DFT results

Formula; System; Functional; Remark; Result
In-Ga-Zn oxide (amorphous, 4:2:3 metal atomic ratio); 96 O atoms, defect-free quenched configuration #2; r2SCAN with semicore states; "such values missed their lab check; a learned potential made the glass"; "mean absolute ¹⁷O quadrupolar coupling constant C_Q over all sites 3.61 MHz; site-averaged magnitude of the ¹⁷O NMR quadrupolar coupling C_Q (40 sites with 3 metal atoms in the first coordination shell) 4.89 MHz; site-averaged magnitude of the ¹⁷O NMR quadrupolar coupling C_Q (56 sites with 4 metal atoms in the first coordination shell) 2.69 MHz"
a-InGaZnO4 at a low density of 5.24 g/cm³; 96 O atoms, defect-free quenched configuration #2; r2SCAN with semicore states; "such values missed their lab check; a learned potential made the glass"; "mean absolute ¹⁷O quadrupolar coupling constant C_Q over all sites 3.86 MHz; site-averaged magnitude of the ¹⁷O NMR quadrupolar coupling C_Q (55 sites with 3 metal atoms in the first coordination shell) 4.69 MHz; site-averaged magnitude of the ¹⁷O NMR quadrupolar coupling C_Q (41 sites with 4 metal atoms in the first coordination shell) 2.74 MHz"
In-Ga-Zn oxide (amorphous, 2:2:1 metal atomic ratio); defects: none; r²SCAN; "such values missed their lab check; a learned potential made the glass"; "average absolute oxygen-17 quadrupole coupling constant C_Q (mean of 8 quenched samples) 3.97 MHz; average magnitude of the ¹⁷O quadrupole coupling constant C_Q, lowest of 8 melt-quenched structures 3.70 MHz; ¹⁷O NMR quadrupolar coupling C_Q (mean absolute value, maximum over 8 melt-quench models) 4.12 MHz; scatter (1σ) of the mean size of the quadrupole coupling C_Q of ¹⁷O (over 8 quenched samples) 0.15 MHz; mean size of the quadrupole coupling C_Q of ⁶⁷Zn (mean over 8 quenched samples) 20.3 MHz; mean size of the quadrupole coupling C_Q of ⁶⁷Zn (lowest of 8 quenched samples) 17.0 MHz"
amorphous In2O3; defect-free; LAK on r2SCAN geometries; "such values missed their lab check; a learned potential made the glass"; "average absolute oxygen-17 quadrupole coupling constant C_Q (mean of 4 quenched samples) 2.88 MHz; average magnitude of the ¹⁷O quadrupole coupling constant C_Q, lowest of 4 melt-quenched structures 2.73 MHz; ¹⁷O NMR quadrupolar coupling C_Q (mean absolute value, maximum over 4 melt-quench models) 3.07 MHz; scatter (1σ) of the mean size of the quadrupole coupling C_Q of ¹⁷O (over 4 quenched samples) 0.14 MHz"
In-Ga-Zn oxide (amorphous, 1:1:2 metal atomic ratio); defects: none; r²SCAN; "such values missed their lab check; a learned potential made the glass"; "average absolute oxygen-17 quadrupole coupling constant C_Q (mean of 6 quenched samples) 3.50 MHz; average magnitude of the ¹⁷O quadrupole coupling constant C_Q, lowest of 6 melt-quenched structures 3.29 MHz; ¹⁷O NMR quadrupolar coupling C_Q (mean absolute value, maximum over 6 melt-quench models) 3.67 MHz; scatter (1σ) of the mean size of the quadrupole coupling C_Q of ¹⁷O (over 6 quenched samples) 0.12 MHz; mean size of the quadrupole coupling C_Q of ⁶⁷Zn (mean over 6 quenched samples) 22.1 MHz; mean size of the quadrupole coupling C_Q of ⁶⁷Zn (lowest of 6 quenched samples) 20.1 MHz"
In-Ga-Zn oxide (amorphous, 1:3:2 metal atomic ratio); 96 O atoms, defect-free quenched configuration #3; r²SCAN; "such values missed their lab check; a learned potential made the glass"; "mean absolute ¹⁷O quadrupolar coupling constant C_Q over all sites 3.90 MHz; site-averaged magnitude of the ¹⁷O NMR quadrupolar coupling C_Q (58 sites with 3 metal atoms in the first coordination shell) 4.73 MHz; site-averaged magnitude of the ¹⁷O NMR quadrupolar coupling C_Q (36 sites with 4 metal atoms in the first coordination shell) 2.60 MHz"